Computed values

[LAK] VHfZrNbO8 [I-4, tetragonal] (remark: doubtful: it includes the strain energy of another functional's geometry): formation energy = -3.4 eV per atom
[DFT-r2SCAN] Ni2B [I4/mcm, tetragonal]: density of states within about 0.4 eV of the Fermi level = 0.619 states/eV per atom
[PBEsol+D3] In2SbBi [P4mm, tetragonal], 2D form, 1 layer (remark: doubtful): density of states within about 0.2 eV of the Fermi level = 0.346 states/eV per atom
[DFT-PBEsol] MoSn2 [P6222], (0001) surface, 7.4 Å film: surface energy = 1.3 J/m²